Task: estimate the LDA result for polar Pca2₁ HfO2 with cation-site fractions of 3.12% Ca and 3.12% W (zero external stress, random alloy modelled by one Hf30CaWO64 SQS) (remark: not checked against measurements).
Answer: calculated energy band gap (counting any defect levels) 2.40 eV

Q: What does ωB97X-D3(BJ) give for the homogeneous gas reaction in which IrCl(CO)3 oxidatively adds CH3CH2I to afford Ir(C2H5)ClI(CO)3?
A: The ΔS‡(298 K, 1 bar) relative to separated reactants on the singlet surface is -173.6 J/(mol K) and the ΔE_ZPE (singlet TS minus separated reactants) is -1.9 kJ/mol.

Task: estimate the HSE06 ΔSCF on r2SCAN geometries result for an O atom (of a hydroxyl; neighbours Zn at 2.00 Å (which has 4 O), In at 2.16 Å (6 O), In at 2.29 Å (5 O); H at 1.010 Å; 1.01 Å from the defect) at interstitial H (charge -1; as a hydroxyl; nearest metals Zn at 2.5 Å, Zn at 2.6 Å, Zn at 2.6 Å, Ga at 2.7 Å and In at 2.7 Å) in amorphous indium gallium zinc oxide with an atomic ratio of In:Ga:Zn = 2:1:3 (remark: a learned potential made the glass; it may ionize in a larger cell; metals trap two of the electrons, and in HSE06 such forms are almost never as stable as charge +1; without the cell's charged background, about 0.2 eV higher per unit of positive charge).
Answer: ΔEB(O 1s) with respect to the pristine-film O average 0.30 eV

Task: estimate the r2SCAN+rVV10 result for tin cluster (n = 2) on a monolayer WS2 support (energetically best arrangement flat on the substrate).
Answer: minimum Sn–Sn distance within the cluster 2.81 angstrom, nearest-neighbor distance to a surface S atom 2.60 angstrom, Q_Bader of the cluster 0.39 e, sum of the Hirshfeld spin moments of the cluster atoms 0.0 μB and cluster–support adhesion energy, E_adh (gas-phase cluster fixed in the adsorbed geometry as reference, positive for binding) 1.11 eV

Task: estimate the r2SCAN on HSE06 geometries result for a complex of an Al-on-Y substitution and a H interstitial in C-type Y2O3 (charge +2, spin 1/2, on the Y site with 6 O at a mean 2.28 Å, about C1 symmetry, nucleus: Al with 4 O at 1.80 to 1.82 Å, part of the defect, 3.09 Å from the atom with the most spin) (remark: the isotropic part lacks core polarization).
Answer: isotropic hyperfine parameter a for ²⁷Al -4.18 MHz and b(²⁷Al) = (A∥ − A_iso)/2 0.39 MHz

Task: estimate the rev-vdW-DF2 result for an ordered monolayer of the amine C18H39N (R-NH2 → RNH2*, R = octadecyl) on bare CoSi2(111), ending in a Si-Co-Si trilayer (areal density 4.1 nm⁻², 2-molecule supercell) (remark: this kind of calculation missed its lab check; not every molecule is bonded to the surface).
Answer: monolayer thickness (top atom of the uncoated surface to top atom of the molecules, excluding H) 18.7 angstrom

Task: estimate the DD-r2SCAN result for a complex of a P-on-Si substitution and a P-on-Si substitution in Si2N2O [Cmc21, No. 36] (ground-state structure at each charge state q) (remark: not checked against measurements).
Answer: lowest principal elastic dipole moment at charge 0 (positive sign: defect expands the lattice) -11.6 eV, intermediate eigenvalue of the elastic dipole tensor in charge state 0 (positive for lattice expansion) -4.1 eV and maximum eigenvalue of the elastic dipole tensor Pij for q = 0 (positive = expansive) 8.9 eV

Task: estimate the HSE06+D3(BJ)//r2SCAN+rVV10 result for Mo/1T-HfSe2 monolayer (single adatom) (remark: the same calculation in r2SCAN+rVV10 missed its lab check on metal adatoms).
Answer: ΔE_ads from the free atom (negative = exothermic) -3.014 eV